Formula	Space group	Case	Functional	Remark	Result
amorphous phase of In-Ga-Zn-O with 2:1:2 cation stoichiometry	-	In atom (bonded to 5 O; 2.75 Å from the defect) at two interstitial H from a split H2 (charge 0; as one H on metal and a hydroxyl; the metals nearest to either H are Zn at 1.6 Å, In at 2.7 Å, In at 2.8 Å, Zn at 2.8 Å and In at 3.1 Å)	r2SCAN	not checked against measurements; a learned potential made the glass; with the core hole its sign may differ	initial-state contribution to the In 1s binding energy shift from the average over In atoms in the defect-free film -0.13 eV; In 1s binding energy shift in the initial-state approximation, relative to the same atom without the defect 0.11 eV
monoclinic HfO2	P21/c	Sc on Hf's site next to interstitial Cu, net spin 1 μB at charge +1 and 0 μB at charge 0	HSE06 + one-dimensional multiphonon theory	other routes probably dominate; depends on where the coupling is taken; such values missed their lab check badly, and real capture can be far faster	electron capture cross-section σn at 300 K via direct multiphonon emission, defect charge q = +1 before capture 5.3e-20 cm²; electron capture cross-section σn at 150 K via direct multiphonon emission, defect charge q = +1 before capture 1.5e-20 cm²; electron capture cross-section σn at 450 K via direct multiphonon emission, defect charge q = +1 before capture 2.6e-19 cm²; electron trapping coefficient at 300 K via direct multiphonon emission, trap charge state +1 prior to capture 5e-13 cm³/s; Eσ for electron capture near 300 K, initial charge state q = +1 0.08 eV
Cl segregant at the Σ11 (113)[1-10] STGB in fcc Ag	-	areal solute density 1/0.70 nm⁻²	PBEsol	the same calculation in r2SCAN missed its lab check	min E_seg vs. substitutional solute in bulk Ag (E_seg < 0: segregation favored) -0.24 eV
atomic H adsorbed on Al/Sc-terminated Al3Sc(111) precovered with 2.5 Me-amd per nm²	-	2.03 nm² cell, Me-amd: N,N'-dimethylacetamidinate	optB88-vdW//rev-vdW-DF2	the same calculation in rev-vdW-DF2 missed its lab check on clean surfaces	formation energy with H2(g) as the reference state -0.37 eV
OH-terminated α-cristobalite SiO2(101) with 4.9 OH nm⁻² as single silanols	-	reaction O-Al(iBu)2* → O-AlH(iBu)* + Me2C=CH2 (β-hydride elimination; following O-H* + Al(iBu)3 → O-Al(iBu)2* + isobutane; the grafted Al is bonded to one O and one OH of the surface), cell area 1.63 nm²	HSE06-D3(BJ)//r2SCAN+rVV10	not checked against measurements; a higher saddle may lie on the way	energy barrier 1.80 eV; reverse energy barrier from the product state before desorption 0.58 eV
single Zn adatom on the Cu(110) surface	-	-	r2SCAN+rVV10	-	adatom–Cu bond length (shortest) at the most stable site 2.39 Å; had at the global-minimum site (zero at the clean surface's outermost atom) 1.17 Å; net Bader charge at the lowest-energy adsorption site 0.15 e; adatom spin moment magnitude (Hirshfeld) at the preferred adsorption site 0.00 Bohr magnetons
InSb (F-43m) with Te on 3.12% of the Sb sites (4.5×10²⁰ cm⁻³)	-	periodic array of neutral dopants, at the undoped r2SCAN+rVV10 lattice, no spin-orbit coupling	TASK on r2SCAN geometries	the same calculation in HSE06 missed its lab check	calculated doping-induced change in the separation of the host-like conduction and valence band edges -0.004 eV
a-In-Zn-O (cation ratio In:Zn = 1:2)	-	O atom (bonded to 1 In and 3 Zn; 3.03 Å from the defect) at an O vacancy (charge +2; the missing O was bonded to 2 In and 2 Zn; nearest metals In at 2.4 Å, In at 2.4 Å, Zn at 2.5 Å, Zn at 2.5 Å and Zn at 2.8 Å)	HSE06 on r2SCAN geometries	such values missed their lab check; a learned potential made the glass; includes a lasting rearrangement of the glass	¹⁷O quadrupole coupling constant (C_Q) 1.44 MHz
interstitial O near the interface of amorphous SiO2 on amorphous InGaZnO4	-	1.8 Å into the amorphous SiO2 from interface 1, bonded to 2 Si at charge +2, bonded to 2 Si at charge -2	HSE06	one site in one model	net magnetic moment (spin only) in charge state -2 0.00 Bohr magnetons; distance from the O atom to its nearest bonded neighbor, Si, in the -2 charge state 1.589 Å; IAO atomic charge of O for the defect in charge state -2 -0.93 e
gaseous Ga(CH2SiMe3)Cl2	-	name: dichloro(trimethylsilylmethyl)gallium	G0W0@ωB97X-D3(BJ)//ωB97X-D3(BJ)	not checked against measurements	binding energy of occupied level 8, counted from the highest, with levels of like energy grouped 13.9 eV; binding energy of occupied level 9, counted from the highest, with levels of like energy grouped 14.2 eV; binding energy of occupied level 10, counted from the highest, with levels of like energy grouped 14.6 eV; binding energy of occupied level 11, counted from the highest, with levels of like energy grouped 14.9 eV; binding energy of occupied level 12, counted from the highest, with levels of like energy grouped 15.5 eV; binding energy of occupied level 13, counted from the highest, with levels of like energy grouped 16.0 eV
CuAu-I ordered InGaAs2	-	Ga-site Au, spin state with total moment 0 μB for defect charge 0 and 1 μB for defect charge -1	r2SCAN	the spin is unsure; such energies were too low in their lab check	vertical absorption energy for exciting an electron from the defect at charge -1 to the conduction band 0.14 eV; vertical photoluminescence energy for hole capture at charge -1 0.16 eV; optical ionization energy (vertical) for hole detrapping from charge 0 0.28 eV
the aqueous cleavage of the Si-N bond of Si(NH2)3-NHSiF3 (a cluster model of silicon nitride) by HF with H3O⁺	-	3 further explicit waters, etchant at 1 mol/L, its parts already together, associative path	LC-ωPBE-D3(BJ)/SMD//B3LYP-D4	this method missed its lab check; in ωB97M-V/SMD it lies below a neighboring minimum, so is no barrier from that side	Gibbs energy ΔG at 25 °C of transition state 2 (2 hydrogen transfers) referenced to infinitely separated reactants -69.2 kJ/mol
zinc-blende boron nitride	-	B-site Mn, charge +1, spin 1/2, about D2d symmetry, nucleus: Mn with 4 N at 1.75 Å, part of the defect and with the most spin	HSE06	-	net unpaired spin inside the atomic Voronoi polyhedron 1.042 electrons; l = 0 projected spin population in the atom's PAW sphere 0.010 electrons; Np↑ − Np↓ in the atom's PAW sphere -0.007 electrons; integrated d spin density inside the atomic PAW sphere 1.041 electrons
MgO	Fm-3m	Li on Mg's site next to Li on Mg's site, charge 0, spin 1, about D2h symmetry, nucleus: Mg with 6 O at 2.07 to 2.12 Å, 2.12 Å from the atom with the most spin, mean of 4 alike	PBEsol on HSE06 geometries	HSE06, which gave the structure, may spread the hole too far; not a gapped ground state in this method; the isotropic part lacks core polarization	isotropic hyperfine constant a(²⁵Mg) 1.13 MHz; axial component b of the ²⁵Mg hyperfine tensor (A∥ = A_iso + 2b) -0.05 MHz
α-alumina	R-3c	complex of Al-site Hf and Al-site Hf, charge 0, spin 1, about Ci symmetry, nucleus: Al with 6 O at 1.83 to 1.99 Å, 2.9 Å from the atom with the most spin, mean of 2 alike	DD-PBE0 on HSE06 geometries	the ground state is unsure	²⁷Al quadrupolar coupling constant 2.31 MHz; net unpaired spin inside the atomic Voronoi polyhedron 0.003 electrons
hexagonal SiC (4H, P6₃mc) with 3.0×10²¹ Be atoms/cm³ occupying 6.25% of the Si positions	-	charge-neutral periodic doping, hexagonal site bonded to 4 carbon atoms, cell fixed to the undoped r2SCAN lattice, dopant site symmetry 3m, no spin-orbit interaction	TASK on r2SCAN geometries	not checked against measurements; another form is close in energy, and other methods may prefer it; its carriers are neither clearly free nor bound; the valence band edge is ill-defined	calculated VBM-referenced mean energy of the in-gap impurity band (IB) for minority spin 0.26 eV; calculated lowest energy of the in-gap impurity band in the minority-spin channel with respect to the valence band edge -0.37 eV; calculated upper edge of the minority-spin impurity band in the gap, measured from the valence band maximum 0.70 eV; electron filling of the in-gap impurity band (minority spin) 6 %; Be site-projected character of the minority-spin impurity band (IB) within the bandgap 9 %; weight on the first coordination shell of Be of the minority-spin impurity band (IB) within the bandgap 60 %
low-k organosilicate glass (SiCOH) with a 1:1 CH3:Si ratio (Si22C22O33H66 supercell)	-	one NO molecule	transition-state theory on r2SCAN+rVV10	not checked against measurements; the glass is a bond-switching model; the search can miss sites where the gas takes an electron or reacts; uncertain by an order of magnitude or more; a real film may be far more permeable; in some cells the gas only turns or shifts at the saddle, or the barrier is only a lower bound for its path, or a lower path may be missing, or what the saddle joins is unconfirmed, or the top is approximate, as no saddle converged, or one of the path's saddles is unconfirmed, so the barrier may be too low	log10 P (P in mol m⁻¹ s⁻¹ Pa⁻¹, dilute gas, 25 °C, median of 5 cells) -16.9; log10 P (P in mol m⁻¹ s⁻¹ Pa⁻¹, dilute gas, 200 °C, median of 5 cells) -16.1; log10 P (P in mol m⁻¹ s⁻¹ Pa⁻¹, dilute gas, 400 °C, median of 5 cells) -15.6
Ga7AlAs8	F-43m	interstitial W atom, atomically ordered alloy	r2SCAN	-	Q_Bader(W), q = +2 0.55 e; Q_Bader(W), q = +1 0.32 e; Q_Bader(W), q = 0 0.22 e
a-In-Ga-O (cation ratio In:Ga = 1:2)	-	Ga atom (bonded to 5 O at 1.87 to 1.98 Å) (the higher in coupling of 2 such), non-defective cell, melt-quench realization 7	HSE06 on r2SCAN geometries	such values missed their lab check; a learned potential made the glass	⁷¹Ga quadrupole coupling constant (C_Q) 12.9 MHz
TiSi2 (titanium disilicide)	Cmcm	freestanding 0.78-nm-diameter nanowire oriented along the [100] direction, 12 atoms per unit cell, composition Ti4Si8, T = 300 K, transport along the wire axis	r2SCAN	not checked against measurements; magnetic here, unlike the bulk, perhaps spuriously	G_ball (ΔEF = -0.2 eV) 3.26 G₀; G_ball (ΔEF = -0.1 eV) 3.11 G₀; G_ball (ΔEF = +0.1 eV) 3.18 G₀; G_ball (ΔEF = +0.2 eV) 3.34 G₀
reaction Rh(MeCp)(chd)* → Rh(cyclo[C(CH2)CHCHCHCH])(chd)* + H* on Rh(211) precovered with 7.9 O per nm²	-	1.78 nm² cell, chd: 1,3-cyclohexadiene	RPBE//rev-vdW-DF2	the layer rearranges into a higher form than its reference, and a lower one may exist	apparent activation barrier, referenced to the gas-phase reactant 2.72 eV
bare β-Si3N4(0001)	-	band of the C-H stretch of CH3 bonded to two Si (the highest in wavenumber of 3 such; one mode per cell) at the reacting site after the step SiMe3(NMe2) → SiMe3* + NMe2*, 1.5 nm² cell	rev-vdW-DF2	the product may have lower forms	mean bond length ⟨r⟩ of the stretching bonds 1.099 Å
reaction Ni(EtCp)2* → Ni(cyclo[C(CHCH3)CHCHCHCH])(EtCp)* + H* on Al/Ni-terminated NiAl(110) precovered with 21.9 Ni per nm²	-	supercell area of 1.64 nm²	r2SCAN+rVV10//rev-vdW-DF2	the same calculation in rev-vdW-DF2 missed its lab check on clean surfaces' barriers; may include the slab's own magnetism; the program warned about an electronic state; it binds differently on the clean surface	difference in gas-referenced transition-state energy between the covered and clean surfaces (covered − clean) -1.63 eV
a-Ga-Zn-O (cation ratio Ga:Zn = 5:1)	-	O atom (bonded to 2 Ga and 1 Zn at 1.80 to 2.06 Å), non-defective cell, melt-quench realization 4	HSE06 on r2SCAN geometries	such values missed their lab check; a learned potential made the glass	¹⁷O quadrupole coupling constant (C_Q) 4.83 MHz
bare (110)-oriented molybdenum surface	-	surface Mo atom (bonded to H and 10 Mo; level with the adsorbate-free surface's top heavy atom; one of 2 alike) beside reacted NiCp2 (split into C10H9Ni (on Mo) and H (on Mo)), 0.89 nm⁻² coverage	r2SCAN+rVV10	other products may be lower	bond length d(Mo-H) 1.89 Å; smallest bonded Mo–Mo distance 2.65 Å; Mo-Mo bond length (max) 3.11 Å
Ru(0001) with no preadsorbed species	-	band of the umbrella of CH3 bonded to Si (one mode per cell) at the reacting site before the step Cl* + SiMe3* → SiMe3Cl (earlier: SiMe3Cl dissociates at its bond to Cl), 1.0 nm² surface cell	r2SCAN+rVV10	not checked against measurements	IR intensity per cell from the dynamic dipole normal to the surface 1.5 km/mol
bare Si(100) in the p(2×2) buckled-dimer reconstruction	-	surface Si atom (bonded to 3 Si, and to C of the adsorbate; 0.3 Å below the adsorbate-free surface's top heavy atom; one of 2 alike) beside intact adsorbed phenol, 0.85 nm⁻² coverage	r2SCAN+rVV10	-	smallest bonded Si–Si distance 2.36 Å; Si-Si bond length (max) 2.38 Å; Si–C bond length to the adsorbate 1.96 Å
ScAl7N8	Cm	Al-site Ce, chemically ordered alloy, 2a site, 4 N neighbors, mean bond length 1.91 Å	DD-RSH-CAM	this charge state isn't settled	dNN(Ce–N) at q = -1 2.28 Å; Δr(Ce) from the lattice site, q = -1 0.17 Å
product complex of the gas-phase ligand exchange Ta(N(CH3)2)5 + Al(CH3)3 → Ta(N(CH3)2)4(CH3) + Al(N(CH3)2)(CH3)2	-	2S+1 = 1	ωB97X-D3(BJ)	-	ΔS(298 K, 1 bar) relative to separated reactants -248.9 J/(mol K); nitrogen–aluminum interatomic distance for the additional bond joining the reactants 1.97 Å; bond order (Mayer) of the additional N···Al bonding interaction between the reactants 0.60; Hirshfeld partial charge summed over the first reactant's atoms 0.24 e
gaseous TaF5(PMe3)	-	name: pentafluoro(trimethylphosphine)tantalum	G0W0@ωB97X-D3(BJ)//ωB97X-D3(BJ)	not checked against measurements	binding energy of occupied level 13, counted from the highest, with levels of like energy grouped 16.7 eV; binding energy of occupied level 14, counted from the highest, with levels of like energy grouped 16.9 eV; binding energy of occupied level 15, counted from the highest, with levels of like energy grouped 18.9 eV; binding energy of occupied level 16, counted from the highest, with levels of like energy grouped 23.5 eV; binding energy of occupied level 17, counted from the highest, with levels of like energy grouped 25.4 eV; binding energy of occupied level 18, counted from the highest, with levels of like energy grouped 35.5 eV
zinc-blende ZnS	F-43m	S-site Ge	r2SCAN	this charge state isn't settled	Q_Bader(Ge), q = +4 0.86 e; Q_Bader(Ge), q = +1 -0.16 e; Q_Bader(Ge), q = 0 -0.34 e; Q_Bader(Ge), q = -2 -0.57 e
a shorted capacitor of polar (Pca21) ZrO2 (001) between W(110) electrodes	-	8 cation planes thick, bcc W strained to fit the film, abrupt single-domain model, polarization counted from cubic fluorite, with 1 O removed for each outermost cation at its top interface, polarized toward the top interface	r2SCAN+rVV10	the same calculation in HSE06 missed its lab check	n-type SBH (polarization away from the interface) 1.38 eV; Φn (P pointing toward the interface) 0.49 eV; depth of the valence-band maximum below the electrode Fermi level (P away from the interface) 3.04 eV; hole injection barrier at the electrode to which the polarization points 3.94 eV